With PBEsol, we obtain for MnGaGe in P4/nmm (spins alternating (100) planes) a theoretical band gap of 0.00 eV.
With rVV10, we obtain for C16H10ZnN4O2 in P-1 (remark: doubtful) a theoretical band gap of 2.29 eV.
With MS0, we obtain for Mo₂ZnN in P6₃/mmc a theoretical band gap of 0.00 eV.
Calculations on V2NbGa2 in P4/mbm (-2.4% uniaxial strain along [110]) with rev-vdW-DF2 yield a theoretical band gap of 0.00 eV.
Calculations on elpasolite Cs₂KGaF₆ with vdW-DF-cx yield a theoretical band gap of 6.45 eV.
Calculations on CH₇N₇O₄ in Pc (ε_biax = -3% in the (001) plane) with r2SCAN+D4 yield a theoretical band gap of 2.37 eV.
Calculations on MgVI4 in C2/m (spins up-up-down) with TPSSh yield a theoretical band gap of 2.87 eV.
With r2SCAN, we obtain for SrCu2O3 in Pmmn (+1.6% biaxial strain in the (010) plane, other dimensions held) a theoretical band gap of 0.00 eV.
With HSE06, we obtain for Au2NiSn in R3m (+1.8% shear strain between [1-100] and [0001]) a theoretical band gap of 0.00 eV.
Calculations on AuCu3-type ScPd₃ with PBEsol yield a theoretical band gap of 0.00 eV.
Calculations on C14H14N4O6 in P-1 (-1.2% uniaxial strain along [010]) with RS-DDH yield a theoretical band gap of 5.20 eV.
With MS1, we obtain for iron monoboride in Pnma (UUDD spin arrangement) a theoretical band gap of 0.00 eV. Experimentally, FeB (Pnma) has a band gap of 0 eV (a metal, no gap).